First-principles data

[HSE06] MgInSnP in P4mm: computed E_g = 0.00 eV